Calculated properties

Formula & Case & Theory & Remark & Zinc-67 quadrupolar coupling C_Q [MHz] \\
\hline
In-Zn-O in the amorphous phase (In:Zn at. ratio 1:3) & Zn atom (bonded to 4 O; 3.51 Å from the defect) at an O vacancy holding two H (charge 0; as two H on metals; the missing O was bonded to 3 In and 1 Zn; nearest metals In at 1.7 Å, Zn at 2.3 Å, In at 2.4 Å, In at 2.7 Å and In at 3.6 Å) & LAK on r2SCAN geometries & such values missed their lab check; a learned potential made the glass & -12.6 \\